Computed values

## A15 W<sub>3</sub>Si
DFT (PBE) results
bulk modulus: 278 GPa

## hexagonal DyRhIn (P-62m)
DFT (PBE) results
bulk modulus: 99 GPa